Within rev-vdW-DF2, outward B diffusion at Cu(111) (2.0 × 10¹⁴ B atoms/cm², migration from the most favorable site 2.15–4.3 Å deep to the most favorable one no deeper than 2.15 Å) (remark: not checked against measurements) is found to have an overall activation barrier E$_a$ (not ZPE-corrected) of 0.97 eV, a ΔZPE‡ of -0.04 eV and a preexponential factor A at 300 °C of 1e+13 s⁻¹.
Within r2SCAN+rVV10, wurtzite GaN co-doped with Mg (25% of cation sites) and Ti (25% of cation sites) (no applied stress, one SQS realization with cell contents Ga$_{24}$Mg$_{12}$Ti$_{12}$N$_{48}$) (remark: not checked against measurements) is found to have a thickness coupling coefficient kt² of 6.2 %.
The ISF lying in the (111) plane of BAs (space group F$\bar{4}$3m) (ε$_{zz}$ = +3% (z ∥ plane normal), enthalpy at the corresponding fixed σ$_{zz}$, repeat distance 48 Å) was studied in HSE06 on r2SCAN geometries (remark: not checked against measurements; a shift away from the gap comes only from the repetition), where its calculated narrowing of the energy gap E$_g$ equals 0.003 eV, its ΔE$_v$ relative to the perfect crystal equals 0.040 eV and its conduction band minimum relative to that of the pristine bulk equals 0.038 eV.
A surface Si atom (bonded to 5 O; 2.0 Å below the adsorbate-free surface's top heavy atom) beside reacted CO2 (inserted into a surface Si-O bond) on dried amorphous SiO2, with strained, exposed Si and 1.4 free OH per nm² (coverage 0.69 per nm²) was studied in r2SCAN+rVV10 (remark: one small patch, and a learned potential made the glass; the surface is metastable, as it has a lower form; other products may be lower), where its minimum Si–O bond length equals 1.68 Å and its length of the longest silicon–oxygen bond equals 2.01 Å.
Within r2SCAN+rVV10, Ru(0001)-supported Au2 cluster (lowest-energy structure found, unreacted with the surface) (remark: this method missed its lab check; the program warned about an electronic state) is found to have an average adatom–adatom binding energy per atom of the cluster, isolated-adatom reference (positive = attractive) of 0.05 eV, a ΔE for detaching one adatom to infinite separation on the surface of 0.11 eV, an energy per metal atom referenced to the bulk phase of the metal of 0.01 eV and an E$_{bind}$ per atom, free-atom reference (positive = stable) of 3.81 eV.
Within hybrid DFT (HSE06), the Zn$_\text{Si}$-Fe$_\text{i}$ associate in Si (charge 0, spin 2, about Cs symmetry, nucleus: Si with 3 Si at 2.35 to 2.39 Å, 1 Zn at 2.47 Å and 1 Fe at 2.56 Å, 2.56 Å from the atom with the most spin, mean of 2 alike) is found to have a site spin magnetisation (Voronoi-cell integration) of 0.106 electrons, a net s-electron spin within the atom's projector augmented-wave sphere of 0.007 electrons and a site-projected net spin of p character (PAW sphere) of 0.041 electrons.
Pt-for-W substitution in amorphous WN (site-averaged) was studied in RPBE on r2SCAN geometries (remark: not checked against measurements; a learned potential made the glass; some hops differ from the host atom's; some hops don't start from their lowest state; sites were chosen for an easy hop of the host's atom), where its solute–vacancy binding energy for an adjacent W vacancy (positive = attraction) equals -0.24 eV.
the α-PbO$_2$ phase of TiO$_2$ with 2 silicon in place of titanium per 8 formula units (one special quasirandom structure, stress-free) was studied in DFT (PBEsol) (remark: the same calculation in r2SCAN+rVV10 missed its lab check; these methods wrongly put other TiO2 phases below rutile; the α-PbO2-type cell's phonons weren't tested), where its energy relative to rutile equals -26.5 meV per formula unit.
the vapor-phase elimination of atomic F from CHFClBr to give CHClBr was studied in PBE0-D3(BJ)//ωB97X-D3(BJ) (remark: not checked against measurements), where its D_0 equals 4.47 eV.
Within ωB97M-V/C-PCM//B3LYP-D4, the aqueous cleavage of the Si-O bond of C8H24O4Si4 (SMILES C[Si]1(C)O[Si](C)(C)O[Si:1](C)(C)[O:2][Si](C)(C)O1, between its mapped atoms) by OH⁻ (3 further explicit waters, etchant at 1 mol/L, associative path) (remark: this method missed its lab check; the change with temperature is unreliable) is found to have a decadic logarithm of the Eyring–Polanyi rate per bond in s⁻¹ at 80 °C with etchant at 1 mol dm⁻³ of -1.9.
SiHI$_2$* on NbSi$_2$(10$\bar{1}$2) (Si-terminated) with 6.5 Br per nm² pre-adsorbed (cell cross-section 1.53 nm^2) was studied in optB88-vdW//rev-vdW-DF2 (remark: the same calculation in rev-vdW-DF2 missed its lab check on clean surfaces; the surface itself rearranges; the layer rearranges into a higher form than its reference, and a lower one may exist), where its ΔE$_f$ (vs. HI(g), SiH$_4$(g), H$_2$(g)) equals -1.51 eV.
the product complex of the gas-phase ligand exchange Ru(C2H5)Cp(CO)2 + AlH(CH3)2 → RuHCp(CO)2 + Al(C2H5)(CH3)2 (multiplicity = 1) was studied in PW6B95-D3(BJ)//ωB97X-D3(BJ) (remark: not checked against measurements), where its ΔH(298 K) relative to separated reactants equals -110.0 kJ mol⁻¹.
Within DFT (r2SCAN), SrOs2P2 (space group I4/mmm) (r2SCAN structure) is found to have an average carrier speed at the Fermi level of 5.55 ×10⁵ m/s.
A Zn atom (bonded to 5 O; 2.01 Å from the defect) at an O vacancy (charge +2; the missing O was bonded to 2 In and 2 Zn; nearest metals Zn at 2.0 Å, In at 2.2 Å, In at 2.5 Å, Zn at 2.6 Å and Ga at 3.1 Å) in amorphous InGaZnO4 was studied in LAK on r2SCAN geometries (remark: such values missed their lab check; a learned potential made the glass; includes a lasting rearrangement of the glass; the sign means little, as η is near 1), where its nuclear quadrupole coupling constant C_Q of ⁶⁷Zn equals 21.5 MHz.
Within hybrid DFT (HSE06), a Pt$_\text{Ga}$ center in β-Ga$_2$O$_3$ (Wyckoff position 4i, 6-fold coordinated by O, average bond length 2.00 Å) (remark: a charge may not be stable; a lower state may be missing; the carriers may be the host's own; a further charge may be stable) is found to have a highest stable charge state of 2 e.
Al-for-Se substitution in a freestanding 2H-phase MoSe$_2$ monolayer was studied in r2SCAN+rVV10 (remark: not checked against measurements), where its formation energy when neutral (from fcc Al and solid Se) equals 3.44 eV.
Within harmonic transition-state theory on r2SCAN+rVV10//rev-vdW-DF2, the surface dissociation step NiCl$_2$* + * → NiCl* + Cl* on Ni/Si-terminated NiSi(111) (remark: the same calculation in rev-vdW-DF2 missed its lab check on barriers; it probably has a faster way to split) is found to have a log10 of the forward rate constant in s⁻¹ at 200 °C of 9.9, a log10 of the forward rate constant in s⁻¹ at 300 °C of 10.4, a log10 of the forward rate constant in s⁻¹ at 400 °C of 10.7, a base-10 logarithm of the per-site reverse rate constant in s⁻¹ at 300 °C and unit coverages of 3.5 and a log10 of the reaction probability per gas-surface collision at 300 °C of 0.0.
Within CCSD(T)//ωB97X-D3(BJ), the gas-phase dissociative electron attachment e⁻ + GeMe2(OH)2 → GeMe(OH)2⁻ + CH3 (remark: not checked against measurements) is found to have a reaction threshold energy from thermochemistry at 0 K of 1.60 eV.
the gas-phase reaction Pt(PMe3)3 → Pt(PMe3)2 + PMe3 was studied in a collision-limit estimate on CCSD(T)//PBE0-D3(BJ) (remark: not checked against measurements), where its upper-bound log10 k(p→∞) at 200 °C, with k in s⁻¹ equals 8.1, its upper-bound log10 k(p→∞) at 300 °C, with k in s⁻¹ equals 9.9 and its upper-bound log10 k(p→∞) at 400 °C, with k in s⁻¹ equals 11.1.
Within rev-vdW-DF2, solid Si4O4Cl8 (SMILES Cl[Si]1(Cl)O[Si](Cl)(Cl)O[Si](Cl)(Cl)O[Si](Cl)(Cl)O1) (molecular crystal, space group P-1, 1 formula unit per primitive cell) (remark: this method missed its lab check on differences between like compounds; melting and decomposition are ignored; a very soft mode may overstate the entropy and pressure; this functional's sublimation energies depend on the pseudopotentials) is found to have a log10(p$_{vap}$/Pa) at 25 °C of -0.5, a log10(p$_{vap}$/Pa) at 75 °C of 2.2, a log10(p$_{vap}$/Pa) at 125 °C of 4.1 and a sublimation temperature at 1 Torr vapor pressure of 347 K.
O interstitial near the amorphous Al$_2$O$_3$/amorphous InGaZnO$_4$ interface (0.8 Å into the amorphous InGaZnO4 from interface 1, bonded to 1 O at charge +2, bonded to 1 Al + 1 Ga + 1 Zn at charge -2) was studied in DFT (r2SCAN) (remark: one site in one model; the glass itself may hold the carrier; the same calculation in HSE06 missed its lab check), where its (+2/+1) charge transition level above the VBM of amorphous InGaZnO$_4$ equals 0.27 eV.
Within ωB97M-V//ωB97X-D3(BJ), gaseous Mg(NH2)⁺ (cation of: amidomagnesium) is found to have a spin multiplicity of the ground state of 1.
Within r2SCAN+rVV10//rev-vdW-DF2, SiClI adsorbed on Si-terminated Mo3Si(110) (remark: the same calculation in rev-vdW-DF2 missed its lab check) is found to have a formation energy relative to HCl(g), SiH$_4$(g), HI(g) and H$_2$(g) of -2.80 eV.
Within scalar-relativistic PBE0, an isolated neutral Cl–Mn atom pair (lowest state found, referenced to the free atoms) (remark: not checked against measurements) is found to have an interatomic potential energy U(r) at r = 1.8 Å of -1.731 eV and an interatomic potential energy U(r) at r = 2 Å of -3.363 eV.